DFT results

Calculations on Sn3Bi2Se6 (P-31m) with PET-OMAD-S (machine-learned potential) yield a bulk modulus of 40 GPa.

With GGA-PBEsol, we obtain for Cu2Ag2In (Cm) a bulk modulus of 121 GPa.

Calculations on Pt5Zn (Cmmm) with GGA-PBEsol yield a bulk modulus of 260 GPa.

With GGA-PBEsol, we obtain for K2CdFCl3 (Immm) a bulk modulus of 28 GPa.

With GFN1-xTB (tight binding), we obtain for ZrMoSe4 (P-6m2) (remark: doubtful: it relaxed to a cell whose proportions differ from the given one's by over 8%) a bulk modulus of 45 GPa.

Calculations on Pb3S2Se (Immm) with GGA-PBEsol yield a bulk modulus of 58 GPa.

With MACE-MPA-0 (machine-learned potential), we obtain for ZrTi2Ag3Zn3In3 (Cmm2) a bulk modulus of 83 GPa.

Calculations on Fe2Co3Pt (P4mm) with SevenNet-0 (machine-learned potential) (remark: doubtful: it relaxed to a cell whose proportions differ from the given one's by over 8%) yield a bulk modulus of 123 GPa.

Calculations on Ga4P3N (Cm) with PET-OMAD-S (machine-learned potential) yield a bulk modulus of 92 GPa.

Calculations on Ba3Zn2P4 (C2/m) with HSE yield a bulk modulus of 49 GPa.

With PET-MAD-S 1.6 (machine-learned potential), we obtain for In4AlAs4Sb (R3m) a bulk modulus of 54 GPa.

Calculations on Ag2CdZrS4 (I-42m) with GGA-PBEsol yield a bulk modulus of 64 GPa.

Calculations on K3NbO4 (I4/mmm) with r²SCAN yield a bulk modulus of 72 GPa.

Calculations on CdSn4Te5 (I4) with SevenNet-l3i5 (machine-learned potential) yield a bulk modulus of 35 GPa.

With SevenNet-l3i5 (machine-learned potential), we obtain for ordered ZrTe0.25Se0.75 (I4mm) a bulk modulus of 35 GPa.

Calculations on BaSBr (Immm) with GGA-PBEsol yield a bulk modulus of 25 GPa.

Calculations on Au7Cu (Fm-3m) with GGA-PBEsol yield a bulk modulus of 172 GPa.

Calculations on LuScN2 (R3m) with PET-MAD-S 1.6 (machine-learned potential) yield a bulk modulus of 180 GPa.

Calculations on Li2AgSbS4 (I-42m) with GGA-PBEsol yield a bulk modulus of 39 GPa.

With PET-OMat-S (machine-learned potential), we obtain for BaSbAsBi (Cm) a bulk modulus of 25 GPa.

Calculations on Ge2SnS2Se (P3m1) with PET-OMat-S (machine-learned potential) yield a bulk modulus of 34 GPa.

With PET-OMat-S (machine-learned potential), we obtain for MoInO4 (I41md) a bulk modulus of 175 GPa.

Calculations on CsYW2O8 (P-3m1) with GGA-PBEsol yield a bulk modulus of 23 GPa.

With GGA-PBEsol, we obtain for Mg2HfZrRh4 (P4/mmm) a bulk modulus of 169 GPa.

With GGA-PBEsol, we obtain for Ti4RuAg (P4/mmm) a bulk modulus of 147 GPa.

With AM05, we obtain for LaPdP (F-43m) a bulk modulus of 99 GPa.

Calculations on CsCa2InCl6 (R3) with GGA-PBEsol yield a bulk modulus of 24 GPa.

Calculations on Cu2CdSiTeS3 (Cm) with MACE-MPA-0+D3(BJ) (machine-learned potential) yield a bulk modulus of 69 GPa.

With PET-MAD-S 1.6 (machine-learned potential), we obtain for MoVAl6 (P4/mmm) a bulk modulus of 129 GPa.

With MACE-MPA-0 (machine-learned potential), we obtain for SnSi4O9 (C2) a bulk modulus of 110 GPa.

Calculations on La2Ir2Ni (Immm) with GGA-PBEsol yield a bulk modulus of 125 GPa.

Calculations on BaCaAu2Zn2 (P-3m1) with GGA-PBEsol yield a bulk modulus of 52 GPa.